Computed values

La-Y-Zn-Ga compound LaY3Zn3Ga [R3m] by DFT-PBEsol => longitudinal sound speed in the polycrystalline material 4.150 km s⁻¹, shear sound speed (polycrystalline) 2.285 km s⁻¹, θ_D from the mean sound velocity 267.7 K
Ca-Ag-In compound Ca3AgIn2 [P4/mmm], (110) facet, 10.5 Å film by vdW-DF3-opt2 (remark: doubtful) => density of electronic states g(E) within roughly 0.2 eV on either side of the Fermi level 0.513 states/eV per atom
lanthanum palladium oxide La2PdO2 [I4/mmm] by r2SCAN+D3(BJ)-ATM => cell volume per atom 20 Å3/atom
Ti-Ta-Pt compound TiTa5Pt2 [P-4m2] by DFT-PBEsol => formation enthalpy -0.5 eV/atom
gadolinium nickel arsenide GdNi4As2 [P42/mnm], (100) facet, 10.8 Å film by DFT-PBEsol => average nearest-neighbour interatomic distance 2.403 angstrom, film thickness measured between the outermost atomic centers 10.47 angstrom, minimum nearest-neighbour distance 2.245 angstrom
nickel copper telluride NiCuTe, thin (001)-oriented layer, about 12 Å thick (on the ordered crystal's own axes), with Fe for the outermost Cu by DFT-HSE06 => density of electronic states g(E) within roughly 0.2 eV on either side of the Fermi level 0.218 states/eV per atom, degree of spin polarisation around E_F 13.94 %, highest spin moment of any atom 3.350 μ_B
Ti-Fe-Al compound Ti3Fe8Al [R3m], Vac_Ti⁰ defect (next to 1 Al, 12 Fe and 3 Ti), 36-atom cell, from the pure elements by DFT-PBEsol (remark: doubtful) => defect formation energy 4.0 eV
tantalum nitride Ta2N [P-31m] by DFT-PBEsol => cell volume per atom 13 Å3/atom
magnesium rhodium silicide Mg2RhSi [P63/mmc], (10-10) facet, 3.6 Å film by DFT-PBEsol (remark: doubtful) => density of electronic states g(E) within roughly 0.2 eV on either side of the Fermi level 0.377 states/eV per atom
NbRu2Fe [P4/mmm] by DFT-PBEsol => elastic stiffness coefficient c12 213.3 GPa, elastic stiffness coefficient c13 177.4 GPa, elastic stiffness coefficient c33 350.6 GPa, elastic stiffness coefficient c44 97.41 GPa, highest spin moment of any atom 3.091 μ_B, Hill-averaged Poisson ratio 0.329
barium gold germanide BaAuGe [P213], As_Ge defect, 1 in 8 by DFT-PBEsol => substitution energy -0.5 eV
Cs2RbFeF6 [Fm-3m], neutral F vacancy, 30-atom cell, from the pure elements by DFT-PBEsol => defect formation energy 4.1 eV
indium aluminum phosphide In2AlP3 [Cm], (010) facet, 18.3 Å film by PBEsol+D3(BJ) => electron affinity (EA) 4.3 eV
ZrTi4Ir [C2/m], Hf substituting for Ti (13-fold site), 1 in 24 by BEEF-vdW => density of electronic states g(E) within roughly 0.4 eV on either side of the Fermi level 1.193 states/eV per atom
Sb2Se [P-3m1] by r2SCAN+D3(BJ) => lattice parameter a 4.177 angstrom, c 17.19 angstrom
titanium telluride Ti3Te, thin (111)-oriented layer, about 7 Å thick, with Zr for the outermost Ti by WC => workfunction 4.0 eV